diamond cubic Si (Fd-3m), cobalt interstitial, charge +1, spin 1, about Td symmetry, nucleus: Si with 4 Si at 2.35 to 2.36 Å, 4.78 Å from the atom with the most spin, mean of 4 alike; r2SCAN on HSE06 geometries (remark: the isotropic part lacks core polarization); isotropic part of the ²⁹Si hyperfine tensor 2.65 MHz; anisotropic HF interaction constant b for ²⁹Si (defined by A∥ = a + 2b) 0.03 MHz
4H-CSi, pair made of a carbon vacancy and a substitutional boron impurity at the silicon site, 4H polytype, charge 0, spin 1/2, on the hexagonal site of C and the quasi-cubic site of Si, about Cs symmetry, nucleus: Si with 3 C at 1.88 Å, with the most spin; DD-PBE0 on HSE06 geometries (remark: the isotropic part lacks core polarization); isotropic part of the ²⁹Si hyperfine tensor -372 MHz; anisotropic HF interaction constant b for ²⁹Si (defined by A∥ = a + 2b) -49.6 MHz